[r2SCAN] β-molybdenum disilicide, (10-11) surface, half a layer of Si termination above Si, from the bulk band edges: E_vac − E_VBM = 4.37 eV
[r2SCAN] Sr3Cu3(PO4)4 in C2/c, (100) surface, Cu termination above O, from the bulk band edges: E_vac − E_VBM = 6.14 eV
[HSE06] BaMn(PO4)F2 in P2_1/c, (010) surface, O termination above Ba, from the bulk band edges: E_vac − E_VBM = 6.13 eV
[HSE06] Sr2NiUO6 in P21/c, (001) surface, ending in half a plane of Sr2O2 over 2 O, from the bulk band edges: E_vac − E_VBM = 4.43 eV
[HSE06] La2HfO5 in Pnma, (101) surface, half a layer of O termination above Hf, from the bulk band edges: E_vac − E_VBM = 6.56 eV
[r2SCAN] Ge3Si in P-4m2, (001) surface, Ge termination above Ge and Si, from the bulk band edges: E_vac − E_VBM = 4.67 eV
[HSE06] LiCaUF8 in I-4, (101) surface, F termination above F and CaF, from the bulk band edges: E_vac − E_VBM = 8.30 eV
[HSE06] CuMg2InSe4 in Cm, (001) surface, ending in Cu over Se, from the bulk band edges: E_vac − E_VBM = 5.04 eV
[HSE06] half-Heusler NbRuSb in F-43m, (110) surface, ending in NbRuSb over NbRuSb, from the bulk band edges: E_vac − E_VBM = 4.50 eV
[HSE06] Ag2Cr2GeS6 in C2/m, (13-1) surface, 3 S termination above Ag2Cr2Ge, from the bulk band edges: E_vac − E_VBM = 6.31 eV
[HSE06] tin(II) oxide carbodiimide in Pccn, (100) surface, half a layer of N termination above half a layer of C, Sn, half a layer of N and O, from the bulk band edges: E_vac − E_VBM = 5.37 eV
[HSE06] HfTeO5 in C2/c, (11-2) surface, ending in 2 O over O, from the bulk band edges: E_vac − E_VBM = 8.42 eV